We ran r2SCAN on r2SCAN+rVV10 geometries on the reaction Ta-O + HBr → Ta-Br + H-O of one molecule with one Ta-O bond in a-Ta2O5 (one bond selected for low ETS, r = 2.01 Å, CN(attacked Ta) = 5 O, CN(leaving O) = 3 Ta, θ(Ta–O–Ta) = 100° and 141° relative to the bond) (remark: the same calculation in r2SCAN+rVV10 missed its lab check on reaction energies; a learned potential made the glass; the search is unsure in glasses with a metal; the attacked bond doesn't fully break) and found that its reaction energy relative to the gas-phase molecule and the pristine glass (negative = exothermic) is 0.82 eV. When the reaction Si-O + H2 → Si-H + H-O of one molecule with one Si-O bond in glassy SiO2 of low density (attack on Si bonded to 4 O, cleaving one typical 1.61 Å bond to O that bridges 2 Si at 125°) is calculated with rev-vdW-DF2 on r2SCAN+rVV10 geometries (remark: the same calculation in r2SCAN+rVV10 missed its lab check on reaction energies; the glass is a bond-switching model), the reaction energy relative to the gas-phase molecule and the pristine glass (negative = exothermic) is 1.72 eV. When the etch step (*Si)3SiH + Br(g) → (*Si)3Si• + HBr(g) (Br• taking H) on Si(111):H (1 H per top Si) (1.15 nm² slab model) is calculated with RPBE//r2SCAN+rVV10 (remark: not checked against measurements; without the halogen atom's spin-orbit coupling), the energy of the separated products relative to the separated reactants is -0.52 eV. We ran RPBE//rev-vdW-DF2 on I transfer from adsorbed SiI3 to the Ni/Si-terminated NiSi(010) surface (unit cell with b < a < c) to give SiI2* and I* (remark: not checked against measurements; an adsorbate has partly split) and found that its ΔE_rxn (species adsorbed separately) is -0.95 eV. We ran r2SCAN+rVV10 on the reaction O-H* + SnCl2 → O-SnCl* + HCl (first ligand exchange) on hydroxylated rutile SnO2(110), with 4.7 terminal OH and 4.7 bridging OH per nm² (1.29 nm² cell) (remark: not checked against measurements; sensitive to the slab's thickness) and found that its overall reaction energy, from separated reactants to separated products is -0.10 eV, its reaction energy from separated reactants to separated products, best site found is -0.55 eV, its reaction energy ΔE, separated reactants → adsorbed products (before desorption) is -0.63 eV and its energy required to desorb the gaseous product is 0.54 eV. We ran PBE0-D3(BJ) on r2SCAN+rVV10 geometries on the reaction Ge-Ge + CH3OH → Ge-OCH3 + H-Ge of one molecule with one Ge-Ge bond in a-GeSe (representative 2.6 Å Ge–Ge bond, attacked Ge with 3 Se + 1 Ge neighbours, leaving Ge with 2 Se + 1 Ge at 94° and 103° to the bond) (remark: the same calculation in r2SCAN+rVV10 missed its lab check on reaction energies; a learned potential made the glass; the attacked bond doesn't fully break) and found that its reaction energy relative to the gas-phase molecule and the pristine glass (negative = exothermic) is 0.85 eV. We ran PBE0-D3(BJ) on r2SCAN+rVV10 geometries on the reaction Zr-O + NH3 → Zr-NH2 + H-O of one molecule with one Zr-O bond in a-Zr2Al2O7 (one 2.17 Å bond, chosen for its low-lying saddle point, between the attacked Zr (bonded to 7 O) and the leaving O (bonded to 1 Al and 2 Zr, at 99° and 138° to the bond)) (remark: the same calculation in r2SCAN+rVV10 missed its lab check on reaction energies; a learned potential made the glass; other bonds change too; the search is unsure in glasses with a metal; the attacked bond doesn't fully break) and found that its reaction energy relative to the gas-phase molecule and the pristine glass (negative = exothermic) is 0.52 eV. We ran rev-vdW-DF2 on the reaction CH3* → CH2* + H* on Al/Sc-terminated Al3Sc(111) precovered with 8.6 CH3 per nm² (1.16 nm² cell) (remark: not checked against measurements) and found that its ΔE_rxn (species adsorbed separately) is -0.09 eV. We ran optB88-vdW//rev-vdW-DF2 on the reaction NH3* + Cl* → NH2* + HCl* on Al/Cu-terminated θ-CuAl2(101) (remark: not checked against measurements) and found that its ΔE_rxn (species adsorbed separately) is 1.18 eV. When the etch step (*N)3Si(OH) + H2O(g) → (*N)2Si(OH)2 + *NH (H2O breaking the Si-N back bond, with a neighbouring group of the surface as the proton's relay) on non-crystalline Si3N4 with surface concentrations [NH2] = 4.3 nm⁻² and [NH] = 4.3 nm⁻² (central Si with r(Si–O) = 1.65 Å and r(Si–N) = 1.73, 1.78, 1.79 Å before reaction, scissile bond 1.73 Å, A_cell = 1.16 nm²) is calculated with HSE06-D3(BJ)//r2SCAN+rVV10 (remark: not checked against measurements; its edge-sharing tetrahedra may be unusually reactive; one patch of a glass that a learned potential made; one site of one small amorphous model; the surface is metastable, as it has a lower form), the product energy relative to the separated reactants is -0.20 eV. When the elementary step WO2* → WO* + O* on Si-terminated WSi2(112) (tetragonal phase) at an initial O* coverage of 12.1 nm⁻² (lateral cell area: 1.24 nm²) is calculated with optB88-vdW//rev-vdW-DF2 (remark: this method puts whole depositions too far uphill; the surface itself rearranges; the layer rearranges into a higher form than its reference, and a lower one may exist; an adsorbed state may be short-lived; may include a further rebuilding of the surface), the ΔE_rxn (species adsorbed separately) is 1.24 eV. We ran r2SCAN+rVV10//rev-vdW-DF2 on the reaction CH3CCH* → CH2CCH* + H* on Hf/N-terminated HfN(100) (remark: not checked against measurements) and found that its ΔE_rxn (species adsorbed separately) is -0.33 eV. When the reaction Si-O + H2S → Si-SH + H-O of one molecule with one Si-O bond in amorphous La2Si2O7 (at one 1.66 Å bond picked as typical, with the attacked Si bonded to 4 O, and the leaving O to 2 Si at an angle of 118° to the bond) is calculated with rev-vdW-DF2 on r2SCAN+rVV10 geometries (remark: the same calculation in r2SCAN+rVV10 missed its lab check on reaction energies; a learned potential made the glass; other bonds change too; the search is unsure in glasses with a metal), the reaction energy relative to the gas-phase molecule and the pristine glass (negative = exothermic) is 1.86 eV. When the reaction SiBr3Cl* → SiBr2Cl* + Br* on Mo/Si-terminated tetragonal MoSi2(110) is calculated with rev-vdW-DF2 (remark: not checked against measurements), the ΔE_rxn (species adsorbed separately) is -0.58 eV. We ran r2SCAN+rVV10//rev-vdW-DF2 on H2O2(ads) → OOH(ads) + H(ads) on Rh(111) at a PF3 precoverage of 3.0 nm⁻² (lateral cell area: 1.01 nm²) (remark: not checked against measurements; an adsorbed state may be short-lived; the slab's lower magnetic state isn't used) and found that its ΔE_rxn (species adsorbed separately) is -0.27 eV. We ran optB88-vdW//rev-vdW-DF2 on the Al(CH3)2Cl2* → Al(CH3)Cl2* + CH3* step on Al-terminated D0₂₃ ZrAl3(110) (remark: this method puts whole depositions too far uphill) and found that its ΔE_rxn (species adsorbed separately) is -0.33 eV. We ran rev-vdW-DF2 on the reaction Ru(cyclo[C(CHCH3)CHCHCHCH])* → Ru* + cyclo[C(CHCH3)CHCHCHCH]* on Ru/Si-terminated CsCl-type RuSi(110) precovered with 12.3 Si per nm² (0.97 nm² cell) (remark: this method puts whole depositions too far uphill; the surface itself rearranges) and found that its ΔE_rxn (species adsorbed separately) is -0.04 eV. We ran RPBE//rev-vdW-DF2 on the surface reaction WO(C2H5)F3_ads → WOF3_ads + C2H5_ads over W(110) (remark: this method puts whole depositions too far uphill) and found that its ΔE_rxn (species adsorbed separately) is -1.14 eV. We ran HSE06-D3(BJ)//r2SCAN+rVV10 on the reaction WF5* → WF4* + F* (further dissociation; following WF6 → WF5* + F*; the grafted W is bonded to three O of the surface) on pristine α-Al2O3(0001) (lateral cell area of 1.37 nm²) (remark: not checked against measurements; the starting surface has a lower form) and found that its reaction energy ΔE is -0.45 eV and its reaction energy into the product at the optimal site identified is -1.17 eV. When the ligand transfer F* + B(NMe2)3 → NMe2* + BF(NMe2)2, which hands NMe2 to a top Zn atom (originally bonded to 4 F and 1 O) on fluorinated wurtzite ZnO(10-10), with 11.9 F per nm² (1.34 nm² cell) is calculated with rev-vdW-DF2//r2SCAN+rVV10 (remark: not checked against measurements; other bonds change too; the product has a lower form; the surface is metastable, as it has a lower form), the net reaction energy including product desorption, relative to the separated reactants is 0.13 eV and the E_des(product) is 0.99 eV. When the reaction TiCpCl2* → TiCl2* + (Cp)* on Si/Ti-terminated C54-TiSi2(131) (axes a < b < c) is calculated with r2SCAN+rVV10//rev-vdW-DF2 (remark: this method puts whole depositions too far uphill), the ΔE_rxn (species adsorbed separately) is -0.16 eV. When AlH(CH3)2* → AlH(CH3)* + CH3* on the (110) face of RhAl, Al/Rh-terminated, with 3.0 PF3 nm⁻² preadsorbed (lateral cell area: 1.01 nm²) is calculated with optB88-vdW//rev-vdW-DF2 (remark: this method puts whole depositions too far uphill; a bond is so stretched that an adsorbate may be little more than its pieces), the ΔE_rxn (species adsorbed separately) is -0.28 eV. We ran r2SCAN+rVV10//rev-vdW-DF2 on the reaction NH* + O* → OH* + N* on Co/Si-terminated CoSi2(110) (remark: not checked against measurements) and found that its ΔE_rxn (species adsorbed separately) is 1.46 eV. We ran r2SCAN+rVV10//rev-vdW-DF2 on the ring-opening step cyclo[C(CC)CCHCHCH]* → CCHCHCHCCC* on Al/Ru-terminated RuAl(110) (remark: not checked against measurements; the slab's lower magnetic state isn't used) and found that its ΔE_rxn (species adsorbed separately) is 0.25 eV.